Simulation summary

In2Nb3Zn in P4/mmm, at 12 gigapascals by r²SCAN+rVV10 (remark: doubtful) => electronic density of states near the Fermi level (within about 0.2 eV) 0.362 states/eV per atom